tetragonal Ta3ReRu (P4/mmm) was studied in DFT (r2SCAN), where its net magnetic moment μ equals 0.05 μB per atom.
Ti8BiSb2 (C2/m) was studied in DFT (r2SCAN), where its net magnetic moment μ equals 0.00 μB per atom.
Within DFT (r2SCAN), trigonal Cs3Na2ZnF9 (P-3m1) is found to have a net magnetic moment μ of 0.13 μB per atom.
Within r2SCAN+U, monoclinic MnRh2TeO8 (P2/m) is found to have a net magnetic moment μ of 0.25 μB per atom.
rhombohedral cesium hexafluorouranate(V) (CsUF6) (R-3) was studied in r2SCAN+U, where its net magnetic moment μ equals 0.12 μB per atom.
CoIrAsO6 (P-31c) was studied in r2SCAN+U, where its net magnetic moment μ equals 0.11 μB per atom.
Within r2SCAN+rVV10, AuTa2F12 (P-1) is found to have a net magnetic moment μ of 0.07 μB per atom.
tetragonal ordered Hf0.5Ti0.5CoIrAl (P-4m2) was studied in DFT (r2SCAN), where its net magnetic moment μ equals 0.00 μB per atom.